cubic GaN(100)/orthorhombic InBr(010) interface
functional: r²SCAN+rVV10
work of separation: 2.32 J/m²
shortest distance across: 2.19 Å
interface dipole: -0.14 eV

tetragonal ZrSiS(001)/hexagonal TiB2(0001) interface
functional: r²SCAN+rVV10
work of separation: 3.43 J/m²
shortest distance across: 2.39 Å
contact potential: 0.02 eV

hexagonal NiAs(10-10)/hexagonal MoC(10-10) interface
functional: r²SCAN+rVV10
work of separation: 2.40 J/m²
shortest distance across: 1.87 Å
contact potential: -0.29 eV

Pa-3 PdAs2(100) on P21/m ZrTe3(001)
functional: r²SCAN+rVV10
work of separation: 0.53 J/m²
shortest distance across: 2.73 Å
contact potential: 0.36 eV